Calculated properties

ordered In0.2Ga0.8P0.2Sb0.8 [I-4, No. 82] | MACE-MPA-0 (machine-learned potential) (remark: without LO-TO splitting) | maximum zone-center phonon frequency (no LO-TO splitting) 322 cm^-1
MgTaAg6 [P4/mmm] | PBEsol (remark: without LO-TO splitting) | maximum zone-center phonon frequency (no LO-TO splitting) 222 cm^-1
K2TiN2 [P-3m1] | PBEsol (remark: without LO-TO splitting) | maximum zone-center phonon frequency (no LO-TO splitting) 567 cm^-1
HgZn3Se2Te2 [Pmm2] | Stillinger-Weber (force field) (remark: without LO-TO splitting) | maximum zone-center phonon frequency (no LO-TO splitting) 313 cm^-1
CrMn2Pt [Fm-3m, No. 225] | PBEsol (remark: doubtful; without LO-TO splitting) | maximum zone-center phonon frequency (no LO-TO splitting) 238 cm^-1
AuGa4Pd3Sr2 [P-4m2, No. 115] | PET-OMat-S (machine-learned potential) (remark: without LO-TO splitting) | maximum zone-center phonon frequency (no LO-TO splitting) 179 cm^-1
CdCu2PbS3Te [Cm, No. 8] | PET-OMat-S (machine-learned potential) (remark: without LO-TO splitting) | maximum zone-center phonon frequency (no LO-TO splitting) 263 cm^-1
CoH6Rb3 [Fm-3m, No. 225] | r2SCAN (remark: without LO-TO splitting) | maximum zone-center phonon frequency (no LO-TO splitting) 1808 cm^-1
GeIr3SiTi [P-6m2, No. 187] | MACE-MPA-0 (machine-learned potential) (remark: without LO-TO splitting) | maximum zone-center phonon frequency (no LO-TO splitting) 266 cm^-1
ordered LiIn0.5Ga0.5S2 [I-42m, No. 121] | PBEsol (remark: without LO-TO splitting) | maximum zone-center phonon frequency (no LO-TO splitting) 390 cm^-1
CsLaSeTe [R3m, No. 160] | PBEsol (remark: without LO-TO splitting) | maximum zone-center phonon frequency (no LO-TO splitting) 151 cm^-1
La3Mg4Y [P4/mmm] | SevenNet-l3i5 (machine-learned potential) (remark: without LO-TO splitting) | maximum zone-center phonon frequency (no LO-TO splitting) 175 cm^-1
AlLaZn3 [I4mm, No. 107] | PET-OMat-S (machine-learned potential) (remark: without LO-TO splitting) | maximum zone-center phonon frequency (no LO-TO splitting) 286 cm^-1
ordered BaAgBiSe1.5S1.5 [Pm, No. 6] | MACE-MPA-0 (machine-learned potential) (remark: without LO-TO splitting) | maximum zone-center phonon frequency (no LO-TO splitting) 234 cm^-1
Co2AuAl4 [Imm2] | PBEsol (remark: without LO-TO splitting) | maximum zone-center phonon frequency (no LO-TO splitting) 409 cm^-1
CaRhO6Br [P312] | HSE06 (remark: without LO-TO splitting) | maximum zone-center phonon frequency (no LO-TO splitting) 714 cm^-1